Compound & Space group & System & Functional & Remark & Result & expt. \\
\hline
CdAlBiTe & Pca21 & temperature: 300, bands: hse06, carriers: electrons, doping: 19 & phonons at Γ and the response to a field (r2SCAN+rVV10) & - & total (electronic + ionic) dielectric constant passed to AMSET 13.0; effective polar phonon energy 21 meV & - \\
MgNi4O8 & R-3m & temperature: 300 & Boltzmann equation in PET-OMat, on a structure that the potential relaxed and DFT didn't & without scattering by spins & b-axis lattice thermal conductivity at 300 K (machine-learned interatomic potential, phonon BTE) 24.07 W/(m K); MLIP-based BTE lattice thermal conductivity along c at 300 K 6.75 W/(m K) & - \\
hexagonal NbKSe₂ & P6₃/mmc, no. 194 & temperature: 300 & HSE & - & lattice thermal conductivity (LTC) along the highest-LTC direction, HSE06-BTE, 300 K 10.39 W/(m K); average lattice thermal conductivity without isotope scattering at 300 K from the Boltzmann transport equation using HSE06 8.44 W/(m K); fraction of the scattering of heat-carrying phonons arising from four-phonon (4ph) processes in an HSE06 Boltzmann transport calculation at 300 K 7.7 %; phonon mean free path at which the normalized cumulative κ_L reaches 0.5 (BTE with HSE06, T = 300 K) 23.6 nm; lattice thermal conductivity along the a axis at 300 K from the Boltzmann transport equation with HSE06 10.39 W/(m K); κ_ph,b (300 K, HSE06 BTE) 10.39 W/(m K) & - \\
monoclinic Hf₂Sc₃N₄ & C2/m, no. 12 & - & r²SCAN & - & formation enthalpy -1.9 eV/atom & - \\
triclinic Ga₄Ba₃O₉ & P1̄, no. 2 & - & r²SCAN & - & κ_L along a at 300 K (BTE, r2SCAN) 1.40 W/(m K); r2SCAN lattice thermal conductivity κ_L in the b direction at 300 K from the phonon Boltzmann equation 1.52 W/(m K); c-axis lattice thermal conductivity at 300 K from the Boltzmann transport equation with r2SCAN 1.57 W/(m K); κ-weighted median phonon MFP (r2SCAN, BTE, 300 K) 19.9 nm; isotope-pure κ_ph at T = 300 K, averaged over directions (BTE, r2SCAN) 1.51 W/(m K); 4ph scattering rate Γ_4ph normalised by the total rate for heat-carrying modes at 300 K (BTE with r2SCAN force constants) 25.8 % & - \\
orthorhombic ZnSr₂Li₂ & Immm, no. 71 & - & r2SCAN+rVV10 & - & volume 30 Å³/atom & - \\
orthorhombic BiPd₂Ba & Pnma, no. 62 & (100) slab & r²SCAN & - & work function Φ 2.4 eV & - \\
rhombohedral Bi & R-3m & - & r2SCAN+D4 & - & bulk modulus B_0 32 GPa & bulk modulus 31.3 GPa (cast) \\
Sr2MgGe2O7 & P-421m & (102) surface & r2SCAN+rVV10 & - & E_surf 1.2 J m-2 & - \\
rhombohedral YLaO₃ & R3c, no. 161 & - & r2SCAN, for one domain at 0 K & - & abs(d_33) 9.8 pC/N & - \\
tetragonal In₂AgAsTe₂ & I4̄m2, no. 119 & - & r²SCAN & - & calculated bandgap energy 0.1 eV & - \\
orthorhombic CoY₂La & Pnma, no. 62 & - & r²SCAN & - & formation enthalpy 0.0 eV/atom & - \\
monoclinic Ti₃CrTe₆ & C2/m, no. 12 & wavelength: 633, thickness: 10 & r2SCAN, from the optical spectrum & - & intraband plasma energy ħω_p 1.13 eV & - \\
monoclinic Cu₂GeSeS₂ & Cc, no. 9 & - & r²SCAN & - & volume 19 Å³/atom & - \\
orthorhombic AlCdSbS & Pmn2₁, no. 31 & - & HSE & - & HSE06 conduction-band complexity factor 1; HSE06 electron effective mass along the lightest direction 0.14 m0; largest principal electron effective mass (HSE06) 0.17 m0; minimum same-k energy spacing from the lowest conduction band to the next near the conduction band minimum in HSE06 0.74 eV; assured N_v*K* for electrons (HSE06) 1; assured conduction-band density of states effective mass at the HSE06 level 0.15 m0 & - \\
tetragonal CrTa₂B₂ & P4/mbm, no. 127 & - & the bands' velocities (r2SCAN, with PBEsol's spin-orbit correction) & - & unscreened plasma frequency ω_p from the r²SCAN functional 2.25 eV & - \\
orthorhombic Ir₅VTi₆ & Cmmm, no. 65 & (100) slab & r²SCAN & - & E_surf 2.4 J m-2 & - \\
monoclinic Zr₆C₅ & C2/m, no. 12 & - & r2SCAN, for the best-conducting or the mean polarisation & above a zero of ε1 at 0.92 eV that is too damped to count & energy ħω_pl of the lowest plasma resonance (highest-conductivity or mean polarisation) 19.64 eV & - \\
monoclinic Ni₅Ge₃ & C2/c, no. 15 & - & r2SCAN, from the optical spectrum & - & intraband plasma energy ħω_p 3.51 eV & - \\
4H-SiC & - & - & r²SCAN & - & calculated density 3.23 g/cm3; ΔE vs. competing phases -296 meV atom⁻¹ & density 3.16 g/cm³ (4H) \\
tetragonal SnHgRb₂Te₄ & I4̄2m, no. 121 & - & Boltzmann equation in r2SCAN+rVV10 & - & relative coherence contribution to the lattice thermal conductivity at 300 K (dispersion-corrected r2SCAN) 11.09 %; ratio of largest to smallest principal lattice thermal conductivity at 300 K from the phonon Boltzmann equation at the r²SCAN level 1.79; smallest eigenvalue of the κ_L tensor at 300 K (r2SCAN-BTE) 0.53 W/(m K); mean fractional phonon linewidth ⟨Γ/ω⟩ at T = 300 K from vdW-corrected r²SCAN 3.8 %; orientation-averaged phonon thermal conductivity at 300 K from r²SCAN Boltzmann transport calculations 0.67 W/(m K) & - \\
Sr8Sb4OF2 & I4/mmm & - & HSE06 with independent particles, at long wavelengths & - & zero-frequency IPA birefringence from the HSE06 band structure 0.083; HSE06 independent-particle refractive index in the long-wavelength limit 2.59 & - \\
trigonal CaGe₄O₉ & P321, no. 150 & - & r²SCAN & - & splitting between the lowest and next conduction bands at the conduction band minimum 1.97 eV; smallest separation ΔE_min to the next band for near-edge hole states 0.00 eV; effective hole mass m_h* along the direction of smallest mass 6.55 m0; m_h* along the heaviest direction 19.48 m0; energy separation between the VBM and the opposite-spin valence band edge 0.00 eV; energy separation between the highest and second-highest valence bands at the VBM k-point 0.13 eV & - \\
A15 IrTi₃ & - & - & r²SCAN & - & calculated density 8.90 g/cm3; ΔE vs. competing phases -29 meV atom⁻¹; cohesion energy 5.91 eV/atom; DOS at E_F 0.94 per eV per atom & - \\
orthorhombic CoMn₂ & Cmcm, no. 63 & - & r²SCAN & - & bulk modulus B_0 118 GPa & - \\
tetragonal Cr₈Fe₃MgO₁₆ & P4̄m2, no. 115 & - & derived from Berry phases under strain for piezoelectricity (r2SCAN+U, with HSE06's ε∞) & - & clamped piezoelectric film sensing FoM 1.3 GV/m & - \\
monoclinic Fe₅Ge₂ & C2/m, no. 12 & - & r²SCAN & - & net magnetic moment μ 1.9 Bohr magnetons per atom & - \\
Mg2CdTeSe2 & Cmc21 & - & HSE & - & calculated bandgap energy 2.8 eV & - \\
triclinic W₃AlO₈ & P1̄, no. 2 & - & r2SCAN+U & - & G 105 GPa; Young modulus 273 GPa & - \\
monoclinic InCdAgPo₃ & Cm, no. 8 & - & r²SCAN & - & calculated density 7.05 g/cm3; ΔE vs. competing phases 24 meV atom⁻¹; cohesion energy 2.39 eV/atom; DOS at E_F 0.01 per eV per atom & - \\
orthorhombic AuRb₂I₄ & Pbam, no. 55 & temperature: 300 & Boltzmann equation in r2SCAN & - & mean fractional phonon linewidth ⟨Γ/ω⟩ at T = 300 K from r²SCAN 36.7 % & - \\
tetragonal Rh₂TeO₆ & P4₂/mnm, no. 136 & (103) slab & r2SCAN+U & - & E_surf 1.4 J m-2 & - \\